Simulation summary

compound  system  method  remark  initial-state Ga 1s binding-energy shift (relative to its element's mean in the defect-free film) [eV]  initial-state Ga 1s binding-energy shift (relative to the same atom without the defect) [eV]
a-InGaZnO (In:Ga:Zn = 1:3:2)  Ga atom (bonded to 5 O; 3.22 Å from the defect) at an O vacancy (charge 0; the missing O was bonded to 1 Ga and 3 Zn; nearest metals Zn at 1.2 Å, Ga at 1.4 Å, Zn at 3.0 Å, Zn at 3.2 Å and Ga at 3.2 Å)  DFT-r2SCAN  not checked against measurements; a learned potential made the glass; includes a lasting rearrangement of the glass; with the core hole its sign may differ  -0.16  -0.03
indium gallium oxide (amorphous, 1 In per 2 Ga)  Ga atom (bonded to 4 O; 2.62 Å from the defect) at an O vacancy holding two H (charge 0; as two H on metals; the missing O was bonded to 3 Ga; nearest metals Ga at 1.9 Å, Ga at 2.3 Å, Ga at 2.7 Å, Ga at 3.0 Å and Ga at 3.3 Å)  DFT-r2SCAN  not checked against measurements; a learned potential made the glass; includes a lasting rearrangement of the glass; with the core hole its sign may differ  -0.25  0.07
a-Ga2O3  Ga atom (bonded to 4 O; 3.34 Å from the defect) at an O vacancy holding one H (charge +1; as H on metal; the missing O was bonded to 3 Ga; nearest metals Ga at 1.7 Å, Ga at 2.1 Å, Ga at 2.3 Å, Ga at 3.3 Å and Ga at 3.3 Å)  DFT-r2SCAN  not checked against measurements; a learned potential made the glass; without the cell's charged background, about 0.2 eV higher per unit of positive charge; with the core hole its sign may differ  0.05  0.04
indium gallium oxide (amorphous, 1 In per 5 Ga)  Ga atom (neighbours O at 1.90, 1.94, 1.95, 2.17 and 2.33 Å; H at 1.58 Å; nearest metal Ga at 2.96 Å; 1.58 Å from the defect) at an O vacancy holding one H (charge -1; as H on metal; the missing O was bonded to 4 Ga; nearest metals Ga at 1.4 Å, Ga at 1.8 Å, Ga at 2.3 Å, Ga at 2.5 Å and Ga at 3.3 Å)  DFT-r2SCAN  not checked against measurements; a learned potential made the glass; it may ionize in a larger cell; metals trap two of the electrons, and in HSE06 such forms are almost never as stable as charge +1; without the cell's charged background, about 0.2 eV higher per unit of positive charge; with the core hole its sign may differ  -0.59  -0.54